Calculated properties

P* on Nb(110), most favorable site, 1.6 P atoms nm⁻² by rev-vdW-DF2 (remark: this method missed its lab check on pure metals) -> binding energy of P to the surface with respect to gaseous PH3 minus 3/2 H2 (negative when exothermic) -2.25 eV